Computed values

LiSr3SbO6 (R-3c)
functional: DFT-PBEsol
static permittivity: 14.8